When Sb2Te3 (space group Fdd2) is calculated with r2SCAN+rVV10, the band centre from the Fermi level (filled shells, Te 5p) is -2.73 eV. When the cesium thallium manganese chloride Cs3TlMn2Cl9 (space group P-3m1) is calculated with r2SCAN+U+rVV10, the band centre from the Fermi level (filled shells, Mn 3d) is -3.31 eV, the electrons per atom (filled shells, Cl 3p) is 5.6 and the band centre from the Fermi level (filled shells, Cl 3p) is -2.45 eV. When BaSnAs (space group P4/nmm) is calculated with r2SCAN+rVV10, the band centre from the Fermi level (filled shells, As 4s) is -9.98 eV, the electrons per atom (filled shells, As 4p) is 4.4 and the band centre from the Fermi level (filled shells, As 4p) is -1.75 eV. We ran r2SCAN meta-GGA on Zr2As3Se (space group P4mm) and found that its band centre from the Fermi level (filled shells, Se 4p) is -4.35 eV. We ran r2SCAN meta-GGA on Y7C2Sb3 (space group Cmmm) and found that its band centre from the Fermi level (filled shells, Sb 5p) is -3.30 eV. When La8Sb3Te4S (space group R-3m) is calculated with r2SCAN+rVV10, the band centre from the Fermi level (filled shells, Sb 5p) is -2.47 eV, the electrons per atom (filled shells, Te 5s) is 1.6, the band centre from the Fermi level (filled shells, Te 5s) is -12.05 eV, the electrons per atom (filled shells, Te 5p) is 4.4, the band centre from the Fermi level (filled shells, Te 5p) is -3.80 eV and the electrons per atom (filled shells, S 3p) is 4.6. When the potassium palladium uranium telluride K2Pd2UTe4 (space group C2/m) is calculated with r2SCAN+rVV10, the band centre from the Fermi level (filled shells, U 5f) is -0.73 eV, the electrons per atom (filled shells, Te 5s) is 1.7, the band centre from the Fermi level (filled shells, Te 5s) is -11.13 eV, the electrons per atom (filled shells, Te 5p) is 4.5 and the band centre from the Fermi level (filled shells, Te 5p) is -2.74 eV. We ran r2SCAN+rVV10 on the lithium calcium uranium telluride Li2CaUTe4 (space group P2/m) and found that its band centre from the Fermi level (filled shells, Te 5p) is -2.37 eV. When Hf4W2C3P3 (space group C2/c) is calculated with r2SCAN meta-GGA, the band centre from the Fermi level (filled shells, P 3p) is -4.07 eV. When Y8CAs3Se3 (space group R-3m) is calculated with r2SCAN+rVV10, the band centre from the Fermi level (filled shells, As 4p) is -3.15 eV, the electrons per atom (filled shells, Se 4p) is 4.6 and the band centre from the Fermi level (filled shells, Se 4p) is -4.82 eV. We ran r2SCAN meta-GGA on AgSnGeS4 (space group Imma) and found that its band centre from the Fermi level (filled shells, Ge 4s) is -7.82 eV, its electrons per atom (filled shells, Ge 4p) is 2.0, its electrons per atom (filled shells, S 3p) is 4.6 and its band centre from the Fermi level (filled shells, S 3p) is -3.79 eV. We ran r2SCAN meta-GGA on Y4As3Se (space group I4/mmm) and found that its band centre from the Fermi level (filled shells, Se 4p) is -4.84 eV. We ran r2SCAN+rVV10 on the manganese tin telluride MnSn3Te4 (space group Cmmm) and found that its band centre from the Fermi level (filled shells, Te 5s) is -11.85 eV, its electrons per atom (filled shells, Te 5p) is 4.5 and its band centre from the Fermi level (filled shells, Te 5p) is -3.34 eV. When Sn4As3P (space group P4/mmm) is calculated with r2SCAN meta-GGA, the band centre from the Fermi level (filled shells, As 4p) is -3.31 eV, the electrons per atom (filled shells, P 3p) is 3.7 and the band centre from the Fermi level (filled shells, P 3p) is -3.24 eV. When LaAsS (space group I4/mmm) is calculated with r2SCAN meta-GGA, the band centre from the Fermi level (filled shells, As 4p) is -2.37 eV, the electrons per atom (filled shells, S 3p) is 4.7 and the band centre from the Fermi level (filled shells, S 3p) is -2.59 eV. We ran r2SCAN meta-GGA on Gd4BC2Br3 (space group P2_1/m) and found that its band centre from the Fermi level (filled shells, C 2p) is -2.39 eV, its electrons per atom (filled shells, Br 4p) is 5.3 and its band centre from the Fermi level (filled shells, Br 4p) is -5.01 eV. When La8Bi4AsTe3 (space group R-3m) is calculated with r2SCAN+rVV10, the band centre from the Fermi level (filled shells, Te 5s) is -12.11 eV, the electrons per atom (filled shells, Te 5p) is 4.4 and the band centre from the Fermi level (filled shells, Te 5p) is -3.90 eV. We ran r2SCAN+rVV10 on La8As3SeS4 (space group R-3m) and found that its band centre from the Fermi level (filled shells, As 4p) is -2.59 eV, its electrons per atom (filled shells, Se 4p) is 4.5, its band centre from the Fermi level (filled shells, Se 4p) is -4.20 eV, its electrons per atom (filled shells, S 3p) is 4.5 and its band centre from the Fermi level (filled shells, S 3p) is -4.56 eV. We ran r2SCAN+rVV10 on the yttrium bismuth telluride Y5BiTe4 (space group Immm) and found that its band centre from the Fermi level (filled shells, Te 5s) is -12.99 eV, its electrons per atom (filled shells, Te 5p) is 4.5 and its band centre from the Fermi level (filled shells, Te 5p) is -4.69 eV. We ran r2SCAN meta-GGA on NdAsS (space group Pnma) and found that its band centre from the Fermi level (filled shells, S 3p) is -2.93 eV. When the sodium manganese uranium selenide NaMnUSe4 (space group Imma) is calculated with r2SCAN+rVV10, the band centre from the Fermi level (filled shells, Se 4p) is -2.58 eV. When the francium protactinium zirconium telluride FrPaZrTe5 (space group Pmma) is calculated with r2SCAN+rVV10, the band centre from the Fermi level (filled shells, Te 5s) is -11.18 eV, the electrons per atom (filled shells, Te 5p) is 4.3 and the band centre from the Fermi level (filled shells, Te 5p) is -2.73 eV. We ran r2SCAN+rVV10 on Y4SbAs2 (space group Cmcm) and found that its band centre from the Fermi level (filled shells, As 4s) is -11.24 eV, its electrons per atom (filled shells, As 4p) is 3.9 and its band centre from the Fermi level (filled shells, As 4p) is -3.21 eV. When the lanthanum nickel platinum phosphide La2Ni3PtP4 (space group P-4m2) is calculated with r2SCAN meta-GGA, the band centre from the Fermi level (filled shells, Pt 5d) is -4.18 eV, the electrons per atom (filled shells, P 3p) is 3.6 and the band centre from the Fermi level (filled shells, P 3p) is -4.44 eV. We ran r2SCAN meta-GGA on Sc4SnC2Bi (space group P-6m2) and found that its band centre from the Fermi level (filled shells, C 2p) is -2.27 eV, its electrons per atom (filled shells, Bi 6s) is 1.8, its band centre from the Fermi level (filled shells, Bi 6s) is -11.44 eV, its electrons per atom (filled shells, Bi 6p) is 3.6 and its band centre from the Fermi level (filled shells, Bi 6p) is -3.22 eV. We ran r2SCAN meta-GGA on the ytterbium gallium carbide Yb3GaC (space group Pm-3m) and found that its band centre from the Fermi level (filled shells, Ga 4p) is -1.00 eV, its electrons per atom (filled shells, C 2p) is 3.2 and its band centre from the Fermi level (filled shells, C 2p) is -1.85 eV. We ran r2SCAN+rVV10 on the lanthanum indium gallium telluride La2InGaTe5 (space group Cmc2_1) and found that its band centre from the Fermi level (filled shells, Te 5p) is -3.17 eV. We ran r2SCAN+rVV10 on Ba4AlSb4 (space group P42/nmc) and found that its band centre from the Fermi level (filled shells, Sb 5p) is -1.08 eV. When Y6GeS5 (space group C2/m) is calculated with r2SCAN meta-GGA, the band centre from the Fermi level (filled shells, S 3p) is -5.41 eV. When La6SbP2Te3 (space group C2/m) is calculated with r2SCAN+rVV10, the band centre from the Fermi level (filled shells, Sb 5p) is -2.29 eV, the electrons per atom (filled shells, P 3p) is 3.8, the band centre from the Fermi level (filled shells, P 3p) is -2.64 eV, the electrons per atom (filled shells, Te 5s) is 1.6, the band centre from the Fermi level (filled shells, Te 5s) is -11.82 eV and the electrons per atom (filled shells, Te 5p) is 4.4. When the scandium gold zinc carbide Sc4AuZnC2 (space group P-6m2) is calculated with r2SCAN meta-GGA, the band centre from the Fermi level (filled shells, C 2p) is -2.21 eV. When Ni2GaSe2S (space group Cc) is calculated with r2SCAN meta-GGA, the band centre from the Fermi level (filled shells, Se 4p) is -4.23 eV, the electrons per atom (filled shells, S 3p) is 4.8 and the band centre from the Fermi level (filled shells, S 3p) is -4.83 eV.